Calculated properties

1. Mg2HgI4 (space group R-3m): optB86b-vdW enthalpy of formation -1.20 eV atom⁻¹
2. Cd$_2$Hg$_5$Te$_7$ (space group R3m, No. 160): PET-OMat-S (machine-learned potential) enthalpy of formation -0.25 eV atom⁻¹
3. RbAcSeTe (space group R3m, No. 160): r2SCAN meta-GGA enthalpy of formation -1.93 eV atom⁻¹
4. ZrTa2Rh9 (space group P-3m1): BEEF-vdW enthalpy of formation -0.63 eV atom⁻¹
5. Cs₂BaPtO₄ (space group I4̄m2): DFT (PBEsol) enthalpy of formation -1.40 eV atom⁻¹
6. CdSiPAs (space group I2$_1$2$_1$2$_1$, No. 24): mBEEF enthalpy of formation -0.22 eV atom⁻¹
7. Mg$_6$Ag$_2$Pd (space group P$\bar{3}$m1, No. 164): DFT-LDA (remark: doubtful: it includes the strain energy of another functional's geometry) enthalpy of formation -0.27 eV atom⁻¹
8. Zr$_2$N (space group P$\bar{3}$m1, No. 164): HSE06 hybrid DFT enthalpy of formation -1.31 eV atom⁻¹
9. Cs$_2$LiAlH$_6$ (space group P$\bar{3}$m1, No. 164): r2SCAN meta-GGA enthalpy of formation -0.38 eV atom⁻¹
10. NbWMoSi$_6$ (space group Fmm2, No. 42): r2SCAN meta-GGA enthalpy of formation -0.40 eV atom⁻¹
11. Au$_2$Sc$_2$SeS$_3$ (space group Cm, No. 8): WC (remark: doubtful: it includes the strain energy of another functional's geometry) enthalpy of formation -1.03 eV atom⁻¹
12. Ru$_2$CoAl$_3$ (space group P$\bar{3}$m1, No. 164): SevenNet-l3i5 (machine-learned potential) enthalpy of formation -0.68 eV atom⁻¹
13. MgCd$_3$S$_2$Se$_2$ (space group R3m, No. 160): r2SCAN meta-GGA enthalpy of formation -0.90 eV atom⁻¹
14. Rb$_3$SbTe$_3$ (space group R3m, No. 160): r2SCAN meta-GGA enthalpy of formation -0.92 eV atom⁻¹
15. ScRhCuZn (space group F$\bar{4}$3m, No. 216): OFR2 enthalpy of formation -0.46 eV atom⁻¹
16. MgHgSe$_2$ (space group Pmn2$_1$, No. 31): LDA+SOC enthalpy of formation -0.72 eV atom⁻¹
17. CdIn$_4$Sb$_4$S (space group R3m, No. 160): DFT-LDA (remark: doubtful: it includes the strain energy of another functional's geometry) enthalpy of formation -0.15 eV atom⁻¹
18. Fe$_5$Pt (space group Cmmm, No. 65): PET-OMat-S (machine-learned potential) enthalpy of formation -0.06 eV atom⁻¹
19. Ti$_6$O (space group Cmmm, No. 65): WC enthalpy of formation -0.88 eV atom⁻¹
20. Ba$_3$MgSe$_4$ (space group Pm$\bar{3}$m, No. 221): BLYP (remark: doubtful: it includes the strain energy of another functional's geometry) enthalpy of formation -1.94 eV atom⁻¹
21. SrPtP2 (space group P2/m): DFT (PBEsol) enthalpy of formation -0.94 eV atom⁻¹
22. Mg$_2$GeO$_4$ (space group Fd$\bar{3}$m, No. 227): DFT-LDA (remark: doubtful: it includes the strain energy of another functional's geometry) enthalpy of formation -2.74 eV atom⁻¹
23. KGeP (space group P3m1): r²SCAN-L enthalpy of formation -0.36 eV atom⁻¹
24. MgZn$_2$Se$_2$Te (space group P3m1, No. 156): DFT (PBEsol) enthalpy of formation -0.66 eV atom⁻¹